Simulation summary

compound, case, functional, remark, result
amorphous In₂O₃ (a-In₂O₃), O atom (of those within 4 Å) whose 1s level changes most at an O vacancy (charge 0), r2SCAN with a full core hole, such values missed their lab check; a learned potential made the glass; most sites may ionize in a larger cell; some sites aren't minima in HSE06; some sites include a lasting rearrangement of the glass, "shift of the centroid of the O K-edge absorption (relative to the same atom without the defect, mean over 21 sites) -0.04 eV; shift of the centroid of the O K-edge absorption (relative to the same atom without the defect, lowest of 21 sites) -0.38 eV; shift of the centroid of the O K-edge absorption (relative to the same atom without the defect, highest of 21 sites) 0.45 eV; scatter (1σ) of the shift of the centroid of the O K-edge absorption (over 21 sites) 0.21 eV; shift of the centroid of the O K-edge absorption (relative to the same atom without the defect, mean over the 8 sites where it's bonded to 3 In) -0.03 eV; shift of the centroid of the O K-edge absorption (relative to the same atom without the defect, mean over the 13 sites where it's bonded to 4 In) -0.05 eV"
low-density a-InGaZnO₄ (ρ = 5.53 g/cm³), hydroxyl's O at interstitial H (charge +1), r2SCAN with a full core hole, such values missed their lab check; a learned potential made the glass; some sites aren't minima in HSE06; some sites include a lasting rearrangement of the glass, "shift of the centroid of the O K-edge absorption (relative to the same atom without the defect, mean over 37 sites) 0.87 eV; shift of the centroid of the O K-edge absorption (relative to the same atom without the defect, lowest of 37 sites) 0.48 eV; shift of the centroid of the O K-edge absorption (relative to the same atom without the defect, highest of 37 sites) 1.31 eV; scatter (1σ) of the shift of the centroid of the O K-edge absorption (over 37 sites) 0.20 eV; shift of the centroid of the O K-edge absorption (relative to the same atom without the defect, mean over the 7 sites where it's bonded to 1 Ga and 2 Zn) 0.71 eV; shift of the centroid of the O K-edge absorption (relative to the same atom without the defect, mean over the 6 sites where it's bonded to 2 In) 0.94 eV"
amorphous In-Ga oxide (In:Ga = 1:1), O atom (of those within 4 Å) whose 1s level changes most at an O vacancy (charge +2), r2SCAN with a full core hole, such values missed their lab check; a learned potential made the glass; some sites aren't minima in HSE06; some sites include a lasting rearrangement of the glass, "shift of the centroid of the O K-edge absorption (relative to the same atom without the defect, mean over 38 sites) -0.06 eV; shift of the centroid of the O K-edge absorption (relative to the same atom without the defect, lowest of 38 sites) -0.56 eV; shift of the centroid of the O K-edge absorption (relative to the same atom without the defect, highest of 38 sites) 0.61 eV; scatter (1σ) of the shift of the centroid of the O K-edge absorption (over 38 sites) 0.26 eV; shift of the centroid of the O K-edge absorption (relative to the same atom without the defect, mean over the 10 sites where it's bonded to 2 In and 1 Ga) -0.06 eV; shift of the centroid of the O K-edge absorption (relative to the same atom without the defect, mean over the 3 sites where it's bonded to 2 In and 2 Ga) -0.21 eV"
amorphous Ga-Zn mixed oxide with a molar Ga-to-Zn ratio of 5:1, O atom (of those within 4 Å) whose 1s level changes most at an O vacancy (charge 0), LAK with a full core hole on r2SCAN geometries, such values missed their lab check; a learned potential made the glass; some sites include a lasting rearrangement of the glass, "shift of the centroid of the O K-edge absorption (relative to the same atom without the defect, mean over 32 sites) -0.09 eV; shift of the centroid of the O K-edge absorption (relative to the same atom without the defect, lowest of 32 sites) -0.68 eV; shift of the centroid of the O K-edge absorption (relative to the same atom without the defect, highest of 32 sites) 0.34 eV; scatter (1σ) of the shift of the centroid of the O K-edge absorption (over 32 sites) 0.23 eV; shift of the centroid of the O K-edge absorption (relative to the same atom without the defect, mean over the 3 sites where it's bonded to 2 Ga) -0.41 eV; shift of the centroid of the O K-edge absorption (relative to the same atom without the defect, mean over the 14 sites where it's bonded to 2 Ga and 1 Zn) -0.01 eV"